1. Ni(CH2CHCH2)Cp adsorbed on Ni/Si-terminated NiSi(111) precovered with 5.2 Cl per nm², 1.16 nm² cell: rev-vdW-DF2 (remark: this method missed its lab check on clean surfaces; the search may have missed a lower arrangement of the layer; it binds differently on the clean surface) E$_{ads}$ − E$_{ads}$(clean surface), positive if weaker 1.24 eV